First-principles data

Calculations on interstitial O atom in the vicinity of the a-Al2O3/a-InGaZn4O7 interface (2.3 Å from interface 2 in a-Al2O3, bonded to 3 Al for q = 0 and to 3 Al for q = -2) with HSE06 (remark: one site in one model; the defect moves or rebonds away from this site) yield a net spin moment, q = -1 of 1 μB, a closest-neighbor bond length of the O atom, to Al, charge state -1 of 1.736 angstrom, an IAO atomic charge of O for the defect in charge state -1 of -0.91 e and a largest Hirshfeld atomic magnetic moment, on O, in charge state -1 of 0.62 μB.
Calculations on H interstitial near the Si(001) interface with Si4O5N2 (0.4 Å into the Si from interface 2, bonded to 1 Si at charge +1, bonded to 1 Si at charge -1) with HSE06 (remark: one site in one model) yield a net spin moment, q = +1 of 0.00 μB, a closest-neighbor bond length of the H atom, to Si, charge state +1 of 1.478 angstrom and an IAO atomic charge of H for the defect in charge state +1 of -0.10 e.
With HSE06, we obtain for S-substitutional Hf in freestanding ML 1T-HfS2 (remark: the spin is unsure; such sites, shapes and spins missed their lab check) a total spin magnetization for charge state 0 of 0.0 μB.
Calculations on Pt interstitial within a freestanding 1T-PtS2 monolayer with HSE06 (remark: the same atoms are lower as another defect; the spin is unsure; such sites, shapes and spins missed their lab check) yield a total spin magnetization for charge state -1 of 3 μB.
Calculations on interstitial hydrogen close to the interface between Al2O3 and GaN(0001) (in a-Al2O3, 4.6 Å from interface 2 with the N face (000-1) of GaN, relaxed with 1 O bond(s) at charge +1 and 1 Al bond(s) at charge -1) with HSE06 (remark: one site in one model) yield a net spin moment, q = -1 of 0.00 μB, a closest-neighbor bond length of the H atom, to Al, charge state -1 of 1.799 angstrom and an IAO atomic charge of H for the defect in charge state -1 of -0.29 e.
With HSE06, we obtain for tungsten substituting for gallium together with added hydrogen near the amorphous SiO2/amorphous InGaZnO4 interface (at a depth of 2.7 Å in amorphous InGaZnO4 from interface 1) (remark: one site in one model) a net spin moment, q = +1 of 1 μB and a largest Hirshfeld atomic magnetic moment, on W, in charge state +1 of 0.76 μB.
With HSE06, we obtain for an O vacancy with added N near the interface of amorphous HfO2 on amorphous In2O3 (0.0 Å into the amorphous HfO2 from interface 1) (remark: one site in one model) a net spin moment, q = +3 of 0.00 μB, a closest-neighbor bond length of the N atom, to O, charge state +3 of 1.394 angstrom and an IAO atomic charge of N for the defect in charge state +3 of -0.15 e.
Calculations on an O vacancy with added Cl near the interface of amorphous Al2O3 on amorphous In3GaZn2O8 (0.4 Å into the amorphous Al2O3 from interface 1) with HSE06 (remark: one site in one model) yield a net spin moment, q = +1 of 0.00 μB, a closest-neighbor bond length of the Cl atom, to Al, charge state +1 of 2.441 angstrom and an IAO atomic charge of Cl for the defect in charge state +1 of -0.17 e.
Calculations on the H interstitial near the interface between HfO2/SiO2 and Si0.5Ge0.5(001) strained to Si (0.3 Å into the Si0.5Ge0.5 from interface 1, the upper (001) face of Si0.5Ge0.5 against SiO2, bonded to 1 Ge + 1 Si at charge +1, bonded to 1 Si at charge -1) with HSE06 (remark: one site in one model) yield a net spin moment, q = +1 of 0.00 μB, a closest-neighbor bond length of the H atom, to Si, charge state +1 of 1.591 angstrom and an IAO atomic charge of H for the defect in charge state +1 of -0.15 e.
With HSE06, we obtain for an O vacancy near the interface of orthorhombic Hf0.5Zr0.5O2(100) on amorphous Al2O3 (site with 2 Al, 1 Hf and 1 Zr neighbors in amorphous Al2O3, 0.0 Å away from interface 1) (remark: one site in one model) a net spin moment, q = -2 of 0.00 μB and a d(Al–Al), shortest across the vacancy in the -2 charge state of 2.89 angstrom.
With HSE06, we obtain for an O vacancy with added NH near the interface of amorphous Al2O3 on bixbyite In2O3(001) (at a depth of 0.1 Å in amorphous Al2O3 from interface 1) (remark: one site in one model) a net spin moment, q = +1 of 1 μB and a largest Hirshfeld atomic magnetic moment, on O, in charge state +1 of 0.79 μB.
With HSE06, we obtain for missing O atom near the interface of amorphous Al2O3 with amorphous InGa3Zn2O8 (site with 1 Al, 1 Ga and 1 Zn neighbors in amorphous InGa3Zn2O8, 0.3 Å away from interface 1) (remark: one site in one model) a net spin moment, q = +1 of 1 μB, a d_min(Ga-Zn) across the vacancy, q = +1 of 2.73 angstrom and a largest Hirshfeld atomic magnetic moment, on Ga, in charge state +1 of 0.29 μB.